{"formula": "a-InGaZnO4 (cooling rate 270 K/ps)", "case": "O atom (bonded to 1 In, 1 Ga and 1 Zn; 4.00 Å from the defect) at an O vacancy (charge +2; the missing O was bonded to 1 In and 2 Zn; nearest metals Zn at 1.9 Å, Zn at 2.3 Å, In at 2.4 Å, Zn at 3.3 Å and In at 3.3 Å)", "xc": "LAK on r2SCAN geometries", "remark": "such values missed their lab check; a learned potential made the glass", "¹⁷O NMR quadrupolar coupling parameter C_Q [MHz]": 5.95}
{"formula": "gas-phase reaction MoO2I2 + H2 → MoO2HI + HI", "xc": "r2SCAN-D4//PBE0-D3(BJ)", "remark": "not checked against measurements", "molar enthalpy of reaction, Δ_rH_m, at 298 K [kJ/mol]": 139.3}
{"formula": "adsorbate-free W (110) facet", "case": "C atom (bonded to 3 H and C; one of 3 alike) of intact adsorbed (2,4-dimethylpentadienyl)(ethylcyclopentadienyl)ruthenium, 0.88 nm⁻² coverage", "xc": "PBEsol ΔSCF on r2SCAN+rVV10 geometries", "remark": "its lab check passed, but had no case like this; partly dissociated, with a bond stretched by over 18%", "C 1s core-level binding energy (CLBE, Fermi-level reference, aligned to one measured peak) [eV]": 285.00}
{"formula": "interstitial O in non-crystalline In-Ga oxide of metal ratio In:Ga = 1:1", "case": "at a site where it rests at charge 0 as a peroxide ion, with O bonded to Ga at 1.92 Å, Ga at 2.08 Å, In at 2.56 Å, and O bonded to Ga at 2.07 Å, In at 2.12 Å, Fermi level at the conduction band minimum, against ½O2", "xc": "r2SCAN", "remark": "a learned potential made the glass; not checked against measurements, and a related check on crystals missed; a single hole may be bound too weakly; one site in one model", "formation energy at charge -1 [eV]": 0.47}